Calculated properties

According to DFT-r2SCAN, CaSr3Ba3 (P6_3/m) has an atomic volume of 58.3 Å³/atom.